{"compound": "Zr₂K₂S₅", "space_group": "C2/m, #12", "method": "the learned potential PET-MAD, at its own relaxed structure and not DFT's", "MLFF-predicted E_form after MLFF relaxation [eV per atom]": -1.749, "machine-learned force field energy above the hull of competing phases at MLFF-optimised geometries [meV/atom]": 21}